First-principles data

According to PBEsol+SOC, FeMn₂Ge in P4/mmm has a magnetic moment per atom of 1.45 μ_B/atom.

At the TM level, InSnCrF6 in P3 shows a magnetic moment per atom of 0.33 μ_B/atom.

According to AM05, YMn2Zn in R3m has a magnetic moment per atom of 0.00 μ_B/atom.

At the r2SCANh level, FeCaO₄ in I4₁/a shows a magnetic moment per atom of 0.00 μ_B/atom.